compound & functional & result \\
\hline
Pm-3m Ti3AlN(100) on P-4m2 InGaSb2(001) [zincblende (100)] & r2SCAN+rVV10 & minimum distance across the interface d_min 2.75 Å; interface dipole potential step ΔV -0.45 eV \\
La₂O₂S(011̄1) grown on Bi₂Al₄O₉(001) & r2SCAN+rVV10 & work per unit area to separate the interface into two free surfaces 0.42 J m-2; minimum distance across the interface d_min 2.72 Å; interface dipole potential step ΔV 0.21 eV \\